Simulation summary

zinc telluride (ZnTe), tungsten interstitial (W_i) / HSE06 hybrid DFT (remark: a lower state may be missing; this method missed its lab check on levels) / E_ZPL (electron capture, initial charge +2) 1.45 eV / lattice reorganization energy λ (e⁻ capture, initial q = +2) 0.17 eV / ⟨ħω⟩ (e⁻ capture, initial q = +2) 19 meV / S (Huang–Rhys, lower bound) for e⁻ capture at q = +2 8.9 / classical activation energy for non-radiative electron capture by a centre of charge +2 2.46 eV / luminescence band maximum for radiative capture of an electron by the defect with charge +2 1.28 eV
h-BN (space group P63/mmc), interstitial Cl / r2SCAN+rVV10 with HSE06 band edges (remark: a lower state may be missing) / E_ZPL (electron capture, initial charge 0) 3.58 eV / lattice reorganization energy λ (e⁻ capture, initial q = 0) 0.91 eV / ⟨ħω⟩ (e⁻ capture, initial q = 0) 94 meV / S (Huang–Rhys, lower bound) for e⁻ capture at q = 0 9.6 / classical activation energy for non-radiative electron capture by a centre of charge 0 1.98 eV / emission FWHM at 300 K for electron capture in charge state 0 0.71 eV